Computed values

Formula & Space group & Case & Method & Work of adhesion to GaN(101̄0) (r2SCAN) [J m-2] & W_ad/W_coh on GaN(101̄0) (r2SCAN) \\
\hline
Ni4Zn2Si & P4/mmm & partner: GaN(10-10), face: (1 1 1) & r2SCAN & 1.86 & 0.48 \\